Calculated properties

A (100) slab of YTiGe (#129) (4.0 Å film) was studied in DFT (PBEsol), where its mean distance to the nearest neighbour equals 2.684 Å, its distance between the film's outermost nuclei equals 2.108 Å and its shortest distance between two atoms equals 2.618 Å.